Calculated properties

When Sb2TeS2 (space group R-3m) is calculated with HSE06 + SOC, the intrinsic Seebeck coefficient at 600 K with DOS scattering is -762 μV K⁻¹ and the intrinsic Seebeck coefficient at 900 K with DOS scattering is -509 μV K⁻¹.